compound  symmetry  system  method  remark  result
VPt8  I4/mmm  (110) surface, 5.9 Å film  PET-OMat-S (machine-learned potential)  -  surface formation energy 1.82 J/m²
Ni6In2SnSb  P-6m2  -  PBEsol  -  heat of formation -0.15 eV per atom
L12 TiPd3  Pm-3m  Ag_Pd defect, on 1 of 24 sublattice sites  HSE06  doubtful: it includes the strain energy of another functional's geometry  substitution energy E_sub 1.73 eV
LiCa2Y3S6  C2/m  -  HSE06  -  heat of formation -2.19 eV per atom
MgIrP  P31m  neutral O_i defect, supercell size: 27 atoms, reference: pure elements  HSE06  doubtful: it includes the strain energy of another functional's geometry  ΔEf 0.38 eV
Ti4MoC4N  R-3m  Bi_Mo defect, on 1 of 4 sublattice sites  PBEsol  -  density of states N(E) averaged over approximately EF ± 0.4 eV 0.337 states/eV per atom
TiMnRhCo  F-43m  -  BEEF-vdW  -  density of states N(E) averaged over approximately EF ± 0.2 eV 0.446 states/eV per atom; ⟨vF⟩ 3.088 10⁵ m/s; spin polarisation of the electronic states near the Fermi level 25.27 %; largest on-site spin moment 3.452 μ_B
NbRh5Si  P4/mmm  neutral Si_Rh defect (11-fold site), supercell size: 28 atoms, reference: pure elements  SOGGA  doubtful: it includes the strain energy of another functional's geometry  ΔEf -0.63 eV
La2Zn6Ge3  P-62m  (10-10)-oriented surface, 19.7 Å thick film  BEEF-vdW  -  electron work function 3.47 eV
La2PdAu3Ge4  P-4m2  -  HSE06  -  density of states N(E) averaged over approximately EF ± 0.4 eV 0.357 states/eV per atom
BaCoSi  P4/nmm  -  r²SCAN+rVV10  -  magnetic moment 0.10 μ_B/atom
SrMg2H6  P-31m  -  PBEsol  doubtful  harmonic mean of the directional hole effective masses 0.854 m_0
Hf3PtS8  -  neutral V_S defect (site 2 of 4) in a sheet, supercell size: 36 atoms, reference: pure elements  LDA  doubtful: it includes the strain energy of another functional's geometry  ΔEf 3.07 eV
Ti2Ta  P6/mmm  (10-11)-oriented surface, 9.1 Å thick film  HSE06  doubtful: it includes the strain energy of another functional's geometry  surface formation energy 2.44 J/m²
Sr2ZrPbO6  P21/c  Ta_Zr defect, on 1 of 4 sublattice sites  PBEsol  doubtful: the cell isn't fully relaxed  substitution energy E_sub 0.99 eV
TaIrRh  P63/mmc  (10-10)-oriented surface, 11.4 Å thick film  PBEsol  -  electron work function 4.02 eV
VNb4O12  P1  -  HSE06  -  theoretical largest gap near EF 3.083 eV; theoretical highest occupied to lowest unoccupied eigenvalue gap 3.083 eV; largest on-site spin moment 0.815 μ_B
CoPd12In3  P4/mmm  neutral V_In defect (site 1 of 2), supercell size: 32 atoms, reference: pure elements  PBEsol  -  ΔEf 3.57 eV
Mg2ZrRh  P4mm  neutral V_Mg defect (13-fold site), supercell size: 32 atoms, reference: pure elements  PBEsol  -  ΔEf 1.78 eV
Mg6ZnAl  C2/m  -  SCAN  -  density of states N(E) averaged over approximately EF ± 0.4 eV 0.364 states/eV per atom
KRbCd2F6  Fm-3m  -  r²SCAN+D3(BJ)  -  electron effective mass 0.46 m_0
CoNiZn2  Fm-3m  (110) surface, 6.0 Å film  PBEsol  -  density of states N(E) averaged over approximately EF ± 0.2 eV 1.151 states/eV per atom; spin polarisation of the electronic states near the Fermi level -60.53 %; largest on-site spin moment 0.850 μ_B
GaAl2N3  I-4m2  (100)-oriented surface, 4.7 Å thick film  HISS  -  EA 3.08 eV
Ta2Nb4As3P3  Cm  neutral V_Ta defect (next to 2 As and 4 P), supercell size: 36 atoms  HSE06  -  density of states N(E) averaged over approximately EF ± 0.4 eV 0.275 states/eV per atom